Task: estimate the r2SCAN + transition-state theory with a kT/h prefactor result for an In dangling bond (backed by two As and two O) near the Al2O3/In-terminated InAs(001) interface (1.0 Å into the InAs from interface 1, the upper cation-terminated (001) face of InAs against Al2O3, total charge 0, reaction: In• + HF → In-F + H) (remark: one path at one site in one model; the released atom ends up bonded, not free; an end point may not be fully relaxed; may include a change elsewhere in the stack; a carrier stays in the bands, so the reacting atoms have another charge; not checked against measurements).
Answer: log10 of the zero-point-corrected reverse rate per second (at 125 °C) 9.5 and log10 of the zero-point-corrected reverse rate per second (at 400 °C) 11.1